Calculated properties

- pristine W(110), O atom (in C8H10O2Ru; bonded to C, and to W of the surface) of the adsorbed product of the step Ru(dmbd)(CO)3 → Ru(dmbd)(CO)2* + CO* (dmbd = 2,3-dimethylbutadiene), adsorbed at an areal density of 0.88/nm²: PBEsol ΔSCF on r2SCAN+rVV10 geometries (remark: its lab check passed, but had no case like this; the product may have lower forms) O 1s core-level binding energy relative to E$_{F}$ (calibrated against one experimental peak) 530.86 eV
- wurtzite ZnO(10$\bar{1}$0) face after fluorination to 11.9 F atoms per nm², surface O atom (bonded to H and 3 Zn; donating an H bond to O; 1.8 Å below the adsorbate-free surface's top heavy atom) beside reacted acetylacetone (enol) (split into C5H7O2 (on Zn) and H (on O)), adsorbed at an areal density of 0.75/nm²: HSE06 ΔSCF on r2SCAN+rVV10 geometries (remark: its lab check passed, but had no case like this; the surface is metastable, as it has a lower form; other products may be lower) O 1s BE (vs. E$_{vac}$ of the adsorbate-free surface, one-point calibration to experiment) 538.56 eV, O 1s binding energy shift relative to the substrate peak 1.32 eV
- hydroxylated monoclinic HfO2(-111), with 2.3 terminal OH, 2.3 bridging OH and 2.3 H2O per nm², surface O atom (bonded to H and Hf, and to Al of the adsorbate; level with the adsorbate-free surface's top heavy atom) beside the adsorbed product of the step O-H* + AlMe3 → O-AlMe2* + CH4, coverage 0.76 per nm²: PBEsol ΔSCF on r2SCAN+rVV10 geometries (remark: its lab check passed, but had no case like this; the product may have lower forms) O 1s BE (vs. E$_{vac}$ of the adsorbate-free surface, one-point calibration to experiment) 536.67 eV, O 1s binding energy shift relative to the substrate peak 1.79 eV
- a-InGaZnO$_{4}$ functionalized with OH at 6.9 groups/nm², surface O atom (bonded to H and Ga, and to Hf of the adsorbate; 0.9 Å below the adsorbate-free surface's top heavy atom) beside intact adsorbed Hf(NEtMe)4, adsorbed at an areal density of 0.43/nm²: HSE06 ΔSCF on r2SCAN+rVV10 geometries (remark: its lab check passed, but had no case like this; one small patch, and a learned potential made the glass; the surface is metastable, as it has a lower form; at best metastable, as a reacted form is lower) O 1s BE (vs. E$_{vac}$ of the adsorbate-free surface, one-point calibration to experiment) 536.25 eV, O 1s binding energy shift relative to the substrate peak 1.71 eV
- a-Al$_{2}$O$_{3}$ functionalized with OH at 7.2 groups/nm², surface O atom (bonded to 2 Al, and to In of the adsorbate; 2.2 Å below the adsorbate-free surface's top heavy atom) beside the adsorbed product of the step O-H* + InMe3 → O-InMe2* + CH4, adsorbed at an areal density of 0.90/nm²: HSE06 ΔSCF on r2SCAN+rVV10 geometries (remark: its lab check passed, but had no case like this; one small patch, and a learned potential made the glass; the surface is metastable, as it has a lower form; the product may have lower forms) O 1s BE (vs. E$_{vac}$ of the adsorbate-free surface, one-point calibration to experiment) 536.02 eV, O 1s binding energy shift relative to the substrate peak 0.03 eV
- monoclinic ZrO$_{2}$($\bar{1}$11) hydroxylated to 4.5 bridged OH groups/nm², O atom (bonded to H and S; donating an H bond to O) of intact adsorbed MeSO3H, adsorbed at an areal density of 0.75/nm²: HSE06 ΔSCF on r2SCAN+rVV10 geometries (remark: its lab check passed, but had no case like this; at best metastable, as a reacted form is lower; a bond of the surface opens) O 1s BE (vs. E$_{vac}$ of the adsorbate-free surface, one-point calibration to experiment) 537.88 eV, O 1s binding energy shift relative to the substrate peak 3.24 eV
- bare Cu(111), O atom (bonded to P, and to Cu of the surface) of intact adsorbed PO(OMe)3, coverage 1.14 per nm²: RPBE ΔSCF on r2SCAN+rVV10 geometries (remark: its lab check passed, but had no case like this) O 1s core-level binding energy relative to E$_{F}$ (calibrated against one experimental peak) 531.89 eV
- clean (101)-oriented anatase-type TiO$_{2}$ surface, O atom (in C3H7O; bonded to C, and to Ti of the surface) of the adsorbed product of the step Ti(OiPr)4 → Ti(OiPr)3* + OiPr*, adsorbed at an areal density of 0.86/nm²: r2SCAN ΔSCF on r2SCAN+rVV10 geometries (remark: its lab check passed, but had no case like this; the product may have lower forms) O 1s BE (vs. E$_{vac}$ of the adsorbate-free surface, one-point calibration to experiment) 536.35 eV, O 1s binding energy shift relative to the substrate peak 0.77 eV, initial-state O 1s chemical shift referenced to the substrate signal 0.22 eV, final-state contribution to the O 1s core-level shift relative to the substrate peak 0.55 eV
- Cu$_{2}$O(111) (clean surface), O atom (in C2F3O2; bonded to C, and to Cu of the surface) of reacted CF3COOH (split into C2F3O2 (on Cu) and H (on O)), adsorbed at an areal density of 0.81/nm²: HSE06 ΔSCF on r2SCAN+rVV10 geometries (remark: its lab check passed, but had no case like this; another termination may be more stable; the surface is metastable, as it has a lower form; includes a rearrangement of the slab; other products may be lower) O 1s BE (vs. E$_{vac}$ of the adsorbate-free surface, one-point calibration to experiment) 537.26 eV, O 1s binding energy shift relative to the substrate peak 1.59 eV
- (100)-oriented Si$_{0.5}$Ge$_{0.5}$ with a bare surface (tilted dimers, p(2×2) superstructure), O atom (bonded to 2 Si and Ge of the surface) of reacted O2 (split into O (on Si) and O (on Ge and Si)), adsorbed at an areal density of 0.82/nm²: PBEsol ΔSCF on r2SCAN+rVV10 geometries (remark: one random arrangement of the alloy; other products may be lower) O 1s BE (vs. E$_{vac}$ of the adsorbate-free surface, one-point calibration to experiment) 536.58 eV
- adsorbate-free (111) surface of CoSi$_{2}$ with Si/Co/Si as its top three atomic layers, O atom (bonded to C; one of 7 alike) of intact adsorbed Co2(CO)8, adsorbed at an areal density of 0.91/nm²: PBEsol ΔSCF on r2SCAN+rVV10 geometries (remark: its lab check passed, but had no case like this; at best metastable, as a reacted form is lower; a charge-transfer final state, so the main line may lie higher) O 1s core-level binding energy relative to E$_{F}$ (calibrated against one experimental peak) 533.17 eV
- α-cristobalite SiO2(101) with 4.9 single silanols per nm², surface O atom (bonded to Si, and to Ru of the adsorbate; 0.4 Å below the adsorbate-free surface's top heavy atom) beside the adsorbed product of the step O-Ru(EtCp)* + H2O + H2O → O-Ru(OH)* + EtCpH + H2O (earlier: Ru(EtCp)(dmpd) binds at O-H and loses dmpd as Hdmpd; dmpd = 2,4-dimethylpentadienyl), coverage 0.61 per nm²: HSE06 ΔSCF on r2SCAN+rVV10 geometries (remark: its lab check passed, but had no case like this; the product may have lower forms) O 1s BE (vs. E$_{vac}$ of the adsorbate-free surface, one-point calibration to experiment) 536.91 eV, O 1s binding energy shift relative to the substrate peak -1.04 eV
- AlN(10$\bar{1}$0) surface with every topmost Al capped by one OH and every topmost N by one H, surface O atom (bonded to Al, and to Al of the adsorbate; 0.1 Å below the adsorbate-free surface's top heavy atom) beside intact adsorbed AlCl3, adsorbed at an areal density of 1.08/nm²: PBEsol ΔSCF on r2SCAN+rVV10 geometries (remark: its lab check passed, but had no case like this; the surface is metastable, as it has a lower form; a bond of the surface opens) O 1s BE (vs. E$_{vac}$ of the adsorbate-free surface, one-point calibration to experiment) 534.73 eV
- bare Co(0001), O atom (bonded to C, and to 3 Co of the surface) of intact adsorbed CF3COOH, coverage 1.19 per nm²: RPBE ΔSCF on r2SCAN+rVV10 geometries (remark: its lab check passed, but had no case like this) O 1s core-level binding energy relative to E$_{F}$ (calibrated against one experimental peak) 531.13 eV
- hydroxylated β-Ga2O3(010), with 5.8 terminal OH and 5.8 bridging OH per nm², O atom (in C4H10GaO; bonded to C and Ga, and to Ga of the surface; accepting an H bond from O) of the adsorbed product of the step O-GaEt2* + N2O → O-GaEt(OEt)* + N2 (earlier: GaEt3 binds at O-H and loses Et as C2H6), coverage 0.73 per nm²: HSE06 ΔSCF on r2SCAN+rVV10 geometries (remark: its lab check passed, but had no case like this; the product may have lower forms) O 1s BE (vs. E$_{vac}$ of the adsorbate-free surface, one-point calibration to experiment) 536.88 eV, O 1s binding energy shift relative to the substrate peak 1.12 eV
- β-Si$_{3}$N$_{4}$ (0001) surface without adsorbates, O atom (in C5MoO5; bonded to C, and to Si of the surface; O-C 1.27 Å, O-surface Si 1.84 Å) of reacted Mo(CO)6 (split into C5MoO5 (on N and Si) and CO (on N and Si)), adsorbed at an areal density of 0.67/nm²: HSE06 ΔSCF on r2SCAN+rVV10 geometries (remark: its lab check passed, but had no case like this; the surface is metastable, as it has a lower form; other products may be lower) O 1s BE (vs. E$_{vac}$ of the adsorbate-free surface, one-point calibration to experiment) 538.33 eV